H2 adsorbed on a full inhibitor layer of dichlorodimethylsilane (bound by SiMe2Cl2 + H* → SiC2H6Cl* + HCl; 2.8 per nm²) on amorphous SiO2 film surface with an areal OH density of 4.1/nm² (1.45 nm² supercell, gas pressure 10 Pa) was studied in transition-state theory on optB88-vdW//r2SCAN+rVV10 (remark: r2SCAN+rVV10 missed its lab check on layers' densities and losses; one patch of a glass that a learned potential made; the slab has a lower form), where its log10 of the equilibrium fractional coverage of the molecular (non-dissociated) precursor state at 250 °C, ignoring its reactions equals -7.3.
Within transition-state theory on rev-vdW-DF2//r2SCAN+rVV10, bis(ethylcyclopentadienyl)ruthenium adsorbed on a full inhibitor layer of butanoic acid (bound by nPrCOOH → C4H7O2* + ½ H2; 5.6 per nm²), less one molecule per cell, on bare TiN(100) surface (1.78 nm² supercell, gas pressure 10 Pa) (remark: not checked against measurements; with estimated vibrations) is found to have a log10 of the equilibrium fractional coverage of the molecular (non-dissociated) precursor state at 250 °C, ignoring its reactions of -9.1.
Within transition-state theory on rev-vdW-DF2//r2SCAN+rVV10, bis(cyclopentadienyl)dihydridomolybdenum adsorbed on amorphous HfO2 film surface with an areal OH density of 6.7/nm² (1.19 nm² supercell, gas pressure 10 Pa) (remark: not checked against measurements; one patch of a glass that a learned potential made) is found to have a log10 of the equilibrium fractional coverage of the molecular (non-dissociated) precursor state at 250 °C, ignoring its reactions of -3.8.
Within transition-state theory on rev-vdW-DF2//r2SCAN+rVV10, (cyclopentadienyl)tris(dimethylamido)hafnium adsorbed on a full inhibitor layer of ethanethiol (bound by EtSH → C2H5S* + ½ H2; 6.1 per nm²) on bare W(110) surface (1.48 nm² supercell, gas pressure 10 Pa) (remark: not checked against measurements; with estimated vibrations) is found to have a log10 of the equilibrium fractional coverage of the molecular (non-dissociated) precursor state at 250 °C, ignoring its reactions of -11.6.
Within transition-state theory on r2SCAN+rVV10, tricarbonyl(trimethylenemethane)ruthenium adsorbed on a full inhibitor layer of 1-hexene (bound by BuCHCH2 → C6H11* + ½ H2; 2.7 per nm²) on bare Cu(111) surface (1.48 nm² supercell, gas pressure 10 Pa) (remark: not checked against measurements; with estimated vibrations) is found to have a log10 of the equilibrium fractional coverage of the molecular (non-dissociated) precursor state at 250 °C, ignoring its reactions of -7.2.
Within transition-state theory on r2SCAN+rVV10, tetrakis(dimethylamido)hafnium adsorbed on a full inhibitor layer of (dimethylamino)trimethylsilane (bound by SiMe3(NMe2) → SiC3H9* + C2H6N*; 1.1 per nm²), less one molecule per cell, on Ru(0001)-(2×2)-O (0.25 ML, hcp sites) (1.76 nm² supercell, gas pressure 10 Pa) (remark: not checked against measurements; with estimated vibrations) is found to have a log10 of the equilibrium fractional coverage of the molecular (non-dissociated) precursor state at 250 °C, ignoring its reactions of 0.0.